Task: estimate the PBEsol result for pseudomorphic Co/Ir(100) (remark: the same calculation in r2SCAN+rVV10 missed its lab check on wetting).
Answer: ΔE per atom for adding monolayer 1 from unstrained bulk metal (< 0 for wetting) -0.04 eV, formation energy per atom of monolayer 2 relative to the unstrained bulk metal 0.11 eV, formation energy per atom of monolayer 3 relative to the unstrained bulk metal 0.08 eV, change in surface free energy from the first ML at 0 K, with the metal chemical potential set to the bulk metal -0.09 J m-2, monolayer binding energy per adatom, relative to atoms in vacuum, for the first ML (> 0 if bound) 5.86 eV and burial energy per atom of the first monolayer, below the substrate's top layer 0.19 eV